formula & space group & case & functional & result \\
\hline
ErNiSc & Pm & (1 0 0) facet, non-spin-polarized & r2SCAN & E$_{surf}$ 1.35 J/m^2 \\
CaRhAl & Pnma & - & r2SCAN & cell volume per atom 19.3 A^3/atom \\
Na3IrAu2Sn3 & P-62m & (11-21) surface & r2SCAN & E$_{surf}$ 0.65 J/m^2 \\
alpha-sodium aluminate & R-3m & - & G₀W₀@r2SCAN & computed lowest direct energy gap at the G0W0 level including spin–orbit interaction 8.52 eV; lowest direct bandgap relative to the fundamental bandgap (one-shot GW with spin-orbit interaction) 0.00 eV \\
ordered CaTe$_{0.5}$S$_{0.5}$ & R-3m & - & r2SCAN+rVV10 & ρ 3.67 g cm⁻³; decomposition energy (negative if stable) 52 meV/atom; crystal binding energy relative to isolated atoms 4.66 eV atom⁻¹ \\
Ba$_4$Fe$_6$O$_{16}$Se & I-43m & neutral oxygen-site vacancy, oxygen chemical potential at its upper limit & r2SCAN+rVV10 & formation energy 1.32 eV \\
Ge$_2$Tc$_4$Th & Pnnm & - & r2SCAN & magnetic moment per atom 0.00 μ_B/atom \\
NiPdSi2 & P21/m & (011) surface, no spin & r2SCAN & E$_{surf}$ 1.42 J/m^2 \\